Compound; Space group; Functional; E_form [eV per atom]
Tm₃Cu₄Ge₄; Immm, #71; r2SCAN; -0.69
K₂OsCdH₆; P3̄m1, #164; r2SCAN; -0.26
LaAu₂ZnGa; I4̄m2, #119; r2SCAN; -0.67
Rb₂AgBrCl₆; I4/mmm, #139; r²SCAN+rVV10; -1.14
CaPdGa4; Pmma; r2SCAN; -0.47
SrFe₂PN; Cmcm, #63; r2SCAN; -0.70
La₄CoBi; C2/m, #12; r2SCAN; -0.41
CsAgPuBr₅; C2/c, #15; r²SCAN+rVV10; -1.56
K₃AcNp₂Se₆; C2/m, #12; r²SCAN+rVV10; -1.90
SrRhPdGa₂; P4/nmm, #129; r2SCAN; -0.73
Ta₃NbRu; C2/m, #12; r2SCAN; -0.22
Ac₅TlAl₅; P6̄m2, #187; r2SCAN; -0.40
Ra₂Mn₂OSe₂F₂; I4/mmm, #139; r2SCAN; -2.50
Ba2ScMoO6; I4/mmm; r²SCAN+U; -3.12
CaNi12P6; R-3m; r2SCAN; -0.53
Fe₇Co₂; P3̄m1, #164; r2SCAN; -0.11